We ran PBEsol+D3(BJ) on PbMgS2 (R-3m, no. 166) and found that its formation energy from the elements is -1.09 eV per atom.

We ran optB86b-vdW on NbSiC2 (P3m1, no. 156) and found that its formation energy from the elements is -0.04 eV per atom.

We ran DFT (PBE) on Li2CdSiTe4 (I-4) and found that its formation energy from the elements is -0.53 eV per atom.

When LiLaPbP2 (Pmmm, no. 47) is calculated with PET-MAD-S 1.6 (machine-learned potential), the formation energy from the elements is -0.83 eV per atom.

When Mg3ZnS4 (Pm-3m) is calculated with SevenNet-l3i5 (machine-learned potential), the formation energy from the elements is -1.19 eV per atom.

We ran DFT (PBEsol) on Ge3Sn (P-4m2) and found that its formation energy from the elements is 0.04 eV per atom.

We ran PBE+U on Rb2Ag4Mn2O5 (P21/c) and found that its formation energy from the elements is -1.03 eV per atom.

When wurtzite AlN is calculated with DFT (PBE), the formation energy from the elements is -1.41 eV per atom. Measurements on it find a formation enthalpy of -318.4 kJ/mol, or -1.65 eV/atom (wurtzite, 300 K).